According to hybrid DFT (HSE06), orthorhombic Hf2NbSi2Ge [Cmmm, No. 65] has a theoretical band gap of 0.00 eV.

At the SOGGA level, monoclinic NbPt3S8 [C2/m, No. 12] shows a density of states within about 0.4 eV of the Fermi level of 0.270 states/eV per atom.